Calculations on a Hf atom (in C7H12HfNO; bonded to O, N and 5 C, and to 2 O of the surface) of the adsorbed product of the step O-Hf(C5H5)(NMe2)2* + H2O → O-Hf(C5H5)(NMe2)(OH)* + HNMe2 (earlier: HfCp(NMe2)3 binds at O-H and loses NMe2 as HNMe2) on hydroxylated monoclinic HfO2(-111) surface (2.3 terminal OH/nm², 2.3 bridging OH/nm²) (coverage 0.76 × 10¹⁴ cm⁻²) with PBEsol ΔSCF on r²SCAN+rVV10 geometries (remark: not checked against measurements; the product may have lower forms; less sure for a transition metal in a compound) yield a Hf 4f7/2 binding energy shift with respect to Hf coordinated by 3 N and 5 C in gas-phase CpHf(NMe2)3 of 0.74 eV.